Crystal	Space group	System	Functional	Remark	Net spin moment of the cell [μB]	Largest spin moment on one atom [μB]
Sn₄S₅Se₃	P3m1, #156	Br dopant on a Se site (site 3 of 3), 11.1% Br substitution	vdW-DF-C09	doubtful	0.000	0.000
Ge₃Si₃N₈	P6̄, #174	In dopant on a Si site, sublattice concentration 1/6	DFT-PBE	doubtful: the moment doesn't fit the electron count, so bands are partly filled on this k-mesh	0.852	0.068
γ-Si₃N₄	-	neutral N vacancy, supercell size: 28 atoms	revPBE	doubtful	0.334	0.034
ScAlCl₆	R3̄, #148	Hg dopant on an Al site, sublattice concentration 1/4	PW91	-	1	0.085